crystal	case	theory	remark	log10(k/s⁻¹) at 400 °C	log10(k/s⁻¹) at 600 °C	log10(k/s⁻¹) at 800 °C	log10(k/s⁻¹) at 1000 °C
Si(110) surface with all other surface sites capped by H	reaction GeH3* + H* → GeH2* + H2(g) (elimination from an adsorbed fragment; the group's H leaves with the other site's H) at two bonded surface atoms (Si-GeH3 and Si-H), periodic surface cell, 1.25 nm²	transition-state theory on HSE06-D3(BJ)//r2SCAN+rVV10	not checked against measurements; may be too high, as the path was followed without spin	-4.4	-0.4	2.2	3.9